Calculated properties

trigonal Li13Sn2 (#164) / GGA-PBE / enthalpy of formation: -0.23 eV atom⁻¹
tetragonal Cs2ZnMnF6 (#123) / r²SCAN / maximum local magnetic moment: 4.26 Bohr magnetons / saturation magnetic polarisation Js: 0.00 T / lowest energy among non-FM spin configurations, referenced to FM: -25 meV per magnetic atom
SrCrO2 (Cmcm), start: r²SCAN / G₀W₀@r²SCAN / r2SCAN+G0W0 band gap: 2.22 eV / minimum direct quasiparticle gap within a single spin channel (G_0W_0, r²SCAN starting point): 2.25 eV / CBM spin splitting (G0W0, r²SCAN starting point): 0.00 eV / valence band edge spin splitting (G0W0 on r2SCAN): 0.00 eV
tetragonal K2IrBr6 (#87) / r²SCAN+rVV10 / average volume per atom: 29.1 Å^3/atom
cubic MgRh3B (#221) / PET-MAD, harmonic (on a structure that the potential relaxed and DFT didn't) / minimum optical mode frequency at Γ from a machine-learning force field (MLFF, imaginary modes negative): 108 cm^-1 / highest Γ-point phonon frequency without LO-TO splitting (machine-learning potential): 574 cm^-1 / lowest cell-doubling zone-boundary phonon frequency (MLIP, imaginary modes shown as negative): 57 cm^-1 / wavenumber of the largest imaginary mode from a machine-learned force field (written as negative, 0 if absent): 0 cm^-1 / highest phonon wavenumber calculated with a machine-learning force field: 668 cm^-1 / MLIP-predicted mean phonon wavenumber: 240 cm^-1
cubic Mn5VO8 (#216) / r²SCAN / magnetization M: 1.00 μB/atom
orthorhombic ZrIrSi (#62) / r²SCAN / modulus of elasticity in shear: 119.8 GPa / elastic modulus (E): 303 GPa
monoclinic Na2NiCo2S4 (#12) / HSE / calculated direct gap Eg^dir: 2.57 eV
Mn3Co2NiAs3 (Amm2) / r²SCAN / average volume per atom: 13.3 Å^3/atom
rhombohedral MgInF3 (#148) / r²SCAN+rVV10 / calculated density: 4.04 g/cm^3 / energy relative to competing phases: 54 meV per atom / cohesive energy per atom: 4.45 eV atom⁻¹
monoclinic FeP2O4F4 (#5) / r²SCAN+U / maximum local magnetic moment: 3.42 Bohr magnetons / saturation magnetic polarisation Js: 0.00 T / lowest energy among non-FM spin configurations, referenced to FM: -1 meV per magnetic atom
KCrMo2O8 (P-3m1) / r²SCAN / maximum local magnetic moment: 2.32 Bohr magnetons / saturation magnetic polarisation Js: 0.00 T / lowest energy among non-FM spin configurations, referenced to FM: -5 meV per magnetic atom
cubic Tl2PdBr6 (#225) / HSE / calculated direct gap Eg^dir: 1.17 eV
cubic KNiCl3 (#221) / r²SCAN+U+rVV10 / magnetization M: 0.00 μB/atom
V2GaN (P63/mmc), no spin / r²SCAN / enthalpy of formation: -0.86 eV atom⁻¹
rhombohedral Tl3AsSe3 (#160) / HSE / calculated band gap: 1.27 eV; vs experimental value: band gap 1.3 eV